First-principles data

crystal  space group  theory  result
ilmenite cadmium metastannate  R3̄  DFT-r2SCAN  elastic tensor component C11 275 GPa; elastic tensor component C12 145 GPa; elastic tensor component C13 98.7 GPa; elastic tensor component C33 185 GPa; elastic tensor component C44 34.9 GPa; elastic tensor component C14 9.6 GPa
Ba₃Sr₄In₄  Immm  DFT-r2SCAN  elastic tensor component C11 39.2 GPa; elastic tensor component C12 18.0 GPa; elastic tensor component C13 8.2 GPa; elastic tensor component C22 24.4 GPa; elastic tensor component C23 12.5 GPa; elastic tensor component C33 43.9 GPa